At the transition-state theory on ωB97M-V//r²SCAN+rVV10 level, (cyclopentadienyl)tris(dimethylamido)hafnium adsorbed on a full inhibitor layer of trimethoxy(phenyl)silane (bound by SiPh(OMe)3 + H* → SiC8H11O2* + CH4O; 2.1 per nm²), less one molecule per cell, on amorphous SiO2 with 4.1×10¹⁴ OH/cm² (1.45 nm² supercell, gas pressure 10 Pa) (remark: not checked against measurements; one patch of a glass that a learned potential made; the reference layer relaxed to a lower form; the slab has a lower form; with estimated vibrations) shows a base-10 logarithm of the equilibrium fractional coverage of the intact adsorbate at 250 °C, without reactions of -4.6.